Calculations on trigonal ZrSnS3Se (P3m1) with PW91 (remark: doubtful: it includes the strain energy of another functional's geometry) yield a formation energy from the elements of -0.81 eV atom⁻¹.